Relaxed structures from a DFT study of the reaction AlCl3* → AlCl2* + Cl* on Al-terminated Al3Ta(110) precovered with 8.6 CH3 per nm²

They can include metastable forms and reference structures, such as a clean host or a free molecule. Learned potentials proposed many of the starting structures, and made any amorphous part.

A slab (Al66C12H36Ta18), relaxed in rev-vdW-DF2 with the first 48 atoms held:
132
Lattice="10.8783 0 0 -2.7196 12.8247 0 0 0 25" pbc="T T F"
Al 1.36 2.138 6
Al 4.079 2.138 6
Al 6.799 2.138 6
Al 9.518 2.138 6
Al -1.36 6.412 6
Al 1.36 6.412 6
Al 4.079 6.412 6
Al 6.799 6.412 6
Al -1.36 10.687 6
Al 1.36 10.687 6
Al 4.079 10.687 6
Al 6.799 10.687 6
Al 0 0 7.36
Ta 2.72 0 7.36
Al 5.439 0 7.36
Ta 8.159 0 7.36
Ta 0 4.275 7.36
Al 2.72 4.275 7.36
Ta 5.439 4.275 7.36
Al 8.159 4.275 7.36
Al 0 8.55 7.36
Ta 2.72 8.55 7.36
Al 5.439 8.55 7.36
Ta 8.159 8.55 7.36
Al 1.36 2.138 8.72
Al 4.079 2.138 8.72
Al 6.799 2.138 8.72
Al 9.518 2.138 8.72
Al -1.36 6.412 8.72
Al 1.36 6.412 8.72
Al 4.079 6.412 8.72
Al 6.799 6.412 8.72
Al -1.36 10.687 8.72
Al 1.36 10.687 8.72
Al 4.079 10.687 8.72
Al 6.799 10.687 8.72
Ta 0 0 10.079
Al 2.72 0 10.079
Ta 5.439 0 10.079
Al 8.159 0 10.079
Al 0 4.275 10.079
Ta 2.72 4.275 10.079
Al 5.439 4.275 10.079
Ta 8.159 4.275 10.079
Ta 0 8.55 10.079
Al 2.72 8.55 10.079
Ta 5.439 8.55 10.079
Al 8.159 8.55 10.079
Al 6.808 2.189 11.39
Al 1.353 6.37 11.374
Al -1.371 10.693 11.446
Al 1.35 10.666 11.351
Al 1.36 2.128 11.458
Al 4.097 2.127 11.456
Al 9.525 2.164 11.466
Al -1.351 6.425 11.478
Al 4.061 6.402 11.479
Al 6.782 6.42 11.463
Al 4.062 10.695 11.468
Al 6.778 10.693 11.456
Ta 8.16 0.045 12.68
Ta 8.112 8.583 12.669
Ta 0.008 12.788 12.667
Ta 0.024 4.244 12.826
Ta 5.461 4.28 12.841
Ta 2.642 8.561 12.838
Al -0.084 8.601 12.859
Al 2.719 12.814 12.865
Al 2.767 4.127 12.959
Al 8.213 4.437 12.966
Al 5.383 8.616 13.034
Al 8.152 12.751 13.02
Al 1.309 6.409 13.922
Al 1.362 10.708 13.918
Al 6.813 2.042 13.978
Al 1.359 1.945 14.247
Al 4.017 1.867 14.25
Al 6.762 6.618 14.249
Al 9.493 2.03 14.279
Al 4.013 6.436 14.294
Al 9.414 6.789 14.316
Al 6.842 10.611 14.27
Al -1.319 10.709 14.276
Al 4.175 10.971 14.258
H 0.139 4.141 15.043
H 5.72 4.398 15.005
C 6.453 3.562 15.246
C 0.87 4.976 15.274
C 1.965 9.171 15.285
H 7.378 4.059 15.557
H 1.785 4.487 15.62
H 1.183 8.471 15.591
H 2.924 8.875 15.718
H 1.721 10.089 15.877
H 5.981 3.11 16.126
H 0.384 5.474 16.12
C 4.444 1.47 16.178
C 3.776 11.389 16.185
C 1.369 2.033 16.266
C 9.064 1.956 16.256
C 3.587 6.4 16.273
C 6.742 6.477 16.267
C -1.108 7.12 16.269
C 6.708 10.295 16.257
C -0.977 10.88 16.262
H 5.461 1.095 16.351
H 8.015 1.685 16.446
H -0.033 11.417 16.45
H 2.78 11.817 16.359
H 3.742 0.671 16.462
H 2.532 6.61 16.496
H -0.11 7.524 16.496
H 5.825 9.69 16.507
H 4.514 12.163 16.45
H 1.365 0.999 16.645
H 5.899 5.894 16.647
H 9.035 7.886 16.557
H 7.595 9.727 16.567
H 9.682 1.16 16.701
H 2.262 2.528 16.665
H 0.502 2.559 16.677
H 3.828 5.422 16.722
H 7.651 6.011 16.662
H 6.681 7.496 16.681
H -1.778 11.485 16.714
H 9.27 2.894 16.799
H 4.184 7.163 16.797
H -0.94 9.919 16.796
H 6.664 11.225 16.845
H 4.278 2.318 16.861
H -1.265 6.25 16.924
H 3.908 10.546 16.877
